At the PET-OMAD-S (machine-learned potential) level, BaMgLi2V2O8 [P-3] (remark: without LO-TO splitting) shows a maximum zone-center phonon frequency (no LO-TO splitting) of 864 1/cm.
According to HSE06, B2 NiMn [Pm-3m] (+4.5% uniaxial strain along [111], other dimensions held) (remark: without LO-TO splitting) has a maximum zone-center phonon frequency (no LO-TO splitting) of 250 1/cm.
At the r2SCAN+D3(BJ) level, Zr3S2Se4 [R3] (remark: without LO-TO splitting) shows a maximum zone-center phonon frequency (no LO-TO splitting) of 306 1/cm.
According to r²SCAN, the lutetium tantalum bismuth oxide Lu2TaBiO8 [#5] (remark: without LO-TO splitting) has a maximum zone-center phonon frequency (no LO-TO splitting) of 794 1/cm.
According to PET-OMat-S (machine-learned potential), AlGa2AsSb2 [#156] (under uniaxial strain of +0.75% in the [0001] direction) (remark: without LO-TO splitting) has a maximum zone-center phonon frequency (no LO-TO splitting) of 313 1/cm.
According to r²SCAN, stannite copper manganese tin sulfide (+0.5% equibiaxial strain in (110)) (remark: without LO-TO splitting) has a maximum zone-center phonon frequency (no LO-TO splitting) of 340 1/cm.
At the PET-OMAD-S+D3(BJ) (machine-learned potential) level, HgHBr [#1] (remark: without LO-TO splitting) shows a maximum zone-center phonon frequency (no LO-TO splitting) of 4054 1/cm.
At the r2SCAN+D3(BJ) level, GaInS2Se [#36] (-2.25% [010] uniaxial strain, lateral dimensions fixed) (remark: without LO-TO splitting) shows a maximum zone-center phonon frequency (no LO-TO splitting) of 390 1/cm.
According to SevenNet-l3i5+D3(BJ) (machine-learned potential), TiP2O6F2 [P-3m1] (remark: without LO-TO splitting) has a maximum zone-center phonon frequency (no LO-TO splitting) of 1124 1/cm.
At the r²SCAN level, Si5C3 [R3m] (+2% uniaxial strain along [0001]) (remark: without LO-TO splitting) shows a maximum zone-center phonon frequency (no LO-TO splitting) of 789 1/cm.
At the HISS level, alpha-SnS [Pnma] (+1.5% biaxial strain in the (001) plane) (remark: without LO-TO splitting) shows a maximum zone-center phonon frequency (no LO-TO splitting) of 311 1/cm.
According to HSE06, the chromium hafnium tungsten nitride CrHfWN3 [#156] (remark: without LO-TO splitting) has a maximum zone-center phonon frequency (no LO-TO splitting) of 663 1/cm.
According to PBEsol, CuLi4KO2Se [#123] (remark: without LO-TO splitting) has a maximum zone-center phonon frequency (no LO-TO splitting) of 674 1/cm.
At the rVV10 level, Hf2TiS2Se4 [#5] (remark: without LO-TO splitting) shows a maximum zone-center phonon frequency (no LO-TO splitting) of 297 1/cm.
At the r²SCAN level, YZr2Al [P4/mmm] (on the lattice of ScZr2Al) (remark: without LO-TO splitting) shows a maximum zone-center phonon frequency (no LO-TO splitting) of 265 1/cm.
At the MACE-MPA-0 (machine-learned potential) level, Co2B (dicobalt boride) [#140] (remark: without LO-TO splitting) shows a maximum zone-center phonon frequency (no LO-TO splitting) of 505 1/cm.